Calculated properties

iron(III) iodide [#12] by rVV10 => computed band gap 0.00 eV
PtAu8 [#139] by r2SCAN => bulk modulus 165 GPa